1. F atom loss from gas-phase TiF₂(OH)₂⁻ to give TiF(OH)₂⁻: ωB97M-V//ωB97X-D3(BJ) (remark: not checked against measurements) dissociation energy at 0 K 6.24 eV
2. SiO₂ (amorphous, Si:OH = 6:1, model formula Si₃₆O₇₅H₆), reaction Si-OH + H2 → Si-H + H2O of one molecule with one Si-OH bond, single site chosen for low TS energy, bond length: 1.62 Å, attacked Si coordination: 4 O, leaving O coordination: 1 H + 1 Si, bond angle at that O: 118°: r²SCAN+rVV10 (remark: this method missed its lab check on reaction energies; the glass is a bond-switching model) reaction energy (relative to the gas-phase molecule and pristine glass, by-product in the gas phase, negative if exothermic) 1.20 eV
3. amorphous organosilicate dielectric (SiCOH) with a CH₂ bridge fraction of 0.25 (model composition Si₃₂C₁₆O₄₈H₃₂), reaction Si-O + H2 → Si-H + H-O of one molecule with one Si-O bond, one site picked for a low-lying product, d(Si–O) = 1.62 Å, ∠Si–O–Si = 162°, attacked Si bound to 4 O, leaving O to 2 Si: r²SCAN+rVV10 (remark: not checked against measurements; the glass is a bond-switching model) E(pre-reaction complex) − E(empty glass) − E(free molecule) -0.08 eV
4. Ga-Zn-O in the amorphous phase (Ga:Zn at. ratio 1:1), Ga atom (bonded to 4 O; 2.37 Å from the defect) at interstitial H (charge +1; as a hydroxyl; nearest metals Ga at 2.4 Å, Ga at 2.4 Å, Ga at 2.9 Å, Ga at 3.1 Å and Ga at 3.7 Å): LAK on r²SCAN geometries (remark: such values missed their lab check; a learned potential made the glass; the sign means little, as η is near 1) ⁷¹Ga NMR quadrupolar coupling parameter C_Q -8.3 MHz
5. SnP₃ (R-3m, #166), after r2SCAN structural relaxation: r²SCAN + Boltzmann transport with a constant relaxation time (remark: this method missed its lab check on Hall coefficients for a constant mean free path) ordinary Hall effect (OHE) coefficient in a weak a-axis magnetic field at 295 K (negative for electrons) -8.17 ×10⁻¹⁰ m³/C, RH (ordinary, B → 0, B ∥ c, T = 295 K, negative if electron-like) -5.29 ×10⁻¹⁰ m³/C, 295 K ordinary Hall coeff. (low field, avg. over directions, − for electrons, + for holes) -7.21 ×10⁻¹⁰ m³/C
6. amorphous InGaZnO₄ generated with a cooling rate of 3 K/ps, In atom (bonded to 6 O; 3.75 Å from the defect) at interstitial H (charge -1; as H on metal; nearest metals Zn at 1.7 Å, Zn at 1.9 Å, In at 2.2 Å, Ga at 2.7 Å and Ga at 3.1 Å): r2SCAN (remark: not checked against measurements; a learned potential made the glass; usually not the lowest form at this charge; includes a lasting rearrangement of the glass; without the cell's charged background, about 0.2 eV higher per unit of positive charge; with the core hole its sign may differ) initial-state In 1s core-level binding energy shift relative to the In average in the defect-free film -0.11 eV, In 1s binding energy shift in the initial-state approximation, relative to the same atom without the defect 0.28 eV
7. free-standing (112) slab of tetragonal (P42/nmc) Hf₀.₅Zr₀.₅O₂ with 8 cation layers, Miller indices referred to a 3.6 × 3.6 × 5.2 Å cell, alternating Hf and Zr planes, 3 O adsorbed as peroxide per 37 Å² cell on each surface: r²SCAN+rVV10 (remark: not checked against measurements; it may have no barrier to the lower form; only metastable; the k-mesh can miss a band edge) ionisation potential referenced to the higher of the two faces' vacuum levels 7.30 eV, ionisation energy I measured to the lower of the slab's two vacuum levels 7.05 eV, electron affinity of the surface with the higher vacuum level 4.40 eV, χ (surface with lower E_vac) 4.15 eV, computed band gap Eg (counting any surface states) 2.90 eV
8. surface reaction CH₂CC* → CHCC* + H* on the Si-terminated PtSi(011) surface (axes b < a < c): harmonic transition-state theory on RPBE//rev-vdW-DF2 (remark: the barrier may be too low, as DFT didn't follow the whole path) log10(kf/s⁻¹) at 200 °C -5.0, log10(kf/s⁻¹) at 300 °C -1.9, log10(kf/s⁻¹) at 400 °C 0.3, log10 kb (s⁻¹ per site, unit coverages) at 300 °C 3.5
9. gas-phase ligand-exchange reaction MoF₆ + Al(C₂H₅)₃ → Mo(C₂H₅)F₅ + Al(C₂H₅)₂F: PW6B95-D3(BJ)//ωB97X-D3(BJ) (remark: not checked against measurements) ΔrH(298 K) -107.5 kJ/mol
10. Ir monomer on bare InAs(110): HSE06//r²SCAN+rVV10 (remark: the same calculation in r2SCAN+rVV10 missed its lab check on barriers; the adatom is metastable, as it's lower once it enters or rearranges the surface; it may sink or react before it hops; it lies within the top layers, so is no ordinary adatom; probably depends on the cell's size) lowest hopping diffusion barrier 0.562 eV
11. Sb-substituted SiGe (F-43m, 1.56% Sb occupancy on the Ge site, 3.7×10²⁰ cm⁻³), chemically ordered alloy, periodic neutral impurities, r2SCAN lattice of the undoped host, spin-orbit coupling neglected: LAK on r²SCAN geometries (remark: not checked against measurements) Fermi level position above the CBM 0.141 eV
12. Ru segregated to the coincidence interface between Cu(111) and C-terminated 3C-SiC(-1-1-1), energetically preferred site, 0.72 nm² of interface per solute atom, 13:9 surface cells matched at 13.9°, mismatch strain of -1.4% and -1.4% taken up by SiC: r2SCAN (remark: an idealized interface, with no sites tried inside the SiC) distance from the Ru solute to the nearest Cu atom 2.51 Å, QTAIM charge of the Ru solute -0.26 e, Hirshfeld magnetic moment on the Ru solute atom 0.00 μB, Voronoi volume of the Ru solute 11.7 Å^3
13. beta-SiC, Ru_Si, ground-state configuration in each charge state: DD-r²SCAN (remark: not checked against measurements) lowest principal elastic dipole moment at charge +1 and EF = Ev (positive sign: defect expands the lattice) 5.9 eV, intermediate principal value of the elastic dipole tensor (positive = expansive) for charge state +1, Fermi level at the VBM 5.9 eV, largest elastic dipole eigenvalue at charge +1, Fermi energy at the valence-band maximum (positive if the lattice expands) 7.7 eV
14. diamond-cubic germanium (#227), substitutional Gd: r²SCAN with HSE06 band edges (remark: a charge may not be stable; a further charge may be stable; this method missed its lab check) most positive thermodynamically stable charge state 1 e, lower end of the stable charge-state range -1 e
15. wurtzite GaN with 2.08% Li and 4.17% Zr on the cation sublattice, 0 GPa, Ga₄₅Zr₂LiN₄₈ quasirandom supercell, single configuration: HSE06 on r²SCAN+rVV10 geometries (remark: this method missed its lab check) computed band gap Eg (counting any defect levels) 2.82 eV
16. Me2S2 adsorbed on bare Cu(111), undissociated, 1.14 molecules/nm²: r²SCAN+rVV10 (remark: at best metastable, as a reacted form is lower in r2SCAN+rVV10) total Bader charge summed over the adsorbate atoms, net of nuclear charge 0.08 e, ΔWF on adsorption -1.56 eV